With PBEsol, we obtain for Sc2AlGa3N6 (P2/m) an isotropic shear modulus μ (Hill approximation) of 133.3 GPa, an E_VRH of 333.4 GPa, an isotropic Poisson ratio (VRH) of 0.250, a longitudinal sound velocity vl (polycrystalline) of 8.359 km s⁻¹ and a transverse sound velocity vt of the polycrystalline aggregate of 4.824 km s⁻¹.
Calculations on a sheet of WReS2Se2 with PBE yield a calculated VBM–CBM gap of 0.25 eV.